Computed values

1. GaBi2S4I (space group C2/m), at the lattice parameters of Bi2InS4I: PBEsol mean electron effective mass 0.45 electron masses
2. NbAu3S2Se2 (space group Cmm2): PBEsol lowest optical phonon at the zone centre (negative if imaginary) 32.78 cm⁻¹
3. MnS (space group P4_2/mnm), at the lattice parameters of CdS: PBEsol+SOC net magnetic moment 2.50 μB per atom
4. Mn2LuGe2 (space group I4/mmm): SCAN+rVV10 calculated band gap 0.00 eV
5. PbLi2F6 (space group P321): LDA calculated smallest direct gap 3.390 eV
6. BaNiCl6 (space group R-3m), at 1 GPa: PET-OMAD-S (machine-learned potential) volume 22.5 Å³ per atom
7. BiAs7O12 (space group P1): PBEsol+D3 mean electron effective mass 1.08 electron masses
8. K2OsBr6 (space group Fm-3m): MN15-L (remark: doubtful: the run may have ended in a false, metastable or unconverged electronic or spin state) density of states within about 0.2 eV of the Fermi level 0.593 states/eV per atom, spin polarisation near the Fermi level -100 %, largest spin moment on one atom 1.650 μB
9. CuAuPtSc (space group Pmmm), +2.25% (001) biaxial strain: r2SCAN lattice constant b 4.039 Å, density 12.86 g/cm³, mean distance to the nearest neighbour 2.829 Å, shortest distance from Cu to its first shell of neighbours 2.829 Å, longest distance from Cu to its first shell of neighbours 2.848 Å, strain normal to the (001) plane -3.175 %
10. vysotskite (PdS) (space group P42/m), -1.2% uniaxial strain along [100]: HSE06 lattice constant c 6.635 Å, density 6.716 g/cm³, mean distance to the nearest neighbour 2.323 Å, shortest distance from Pd to its first shell of neighbours 2.310 Å, longest distance from Pd to its first shell of neighbours 2.350 Å, mean transverse strain 0.416 % [measured: unstrained PdS (P42/m): density 6.7 g/cm³ (300 K); unstrained PdS (tetragonal, P42/m): a = 6.429, c = 6.611 Å (single crystal, X-ray diffraction)]
11. PtSnZrSe6 (space group P3m1): r²SCAN+D3(BJ) formation energy -0.82 eV per atom
12. Rh, -1.2% [111] uniaxial strain: WC density of states within about 0.2 eV of the Fermi level 1.311 states/eV per atom, mean Fermi velocity 6.097 10⁵ m/s